Calculated properties

- Sc₂Mn₃Zn₂Cd₂ [Fmm2]: DFT-r2SCAN (remark: doubtful) ΔH_mix relative to Sc₂Mn₃Zn₄ (Fmmm) and Sc₂Mn₃Cd₄ (Fmmm) 121.2 meV atom⁻¹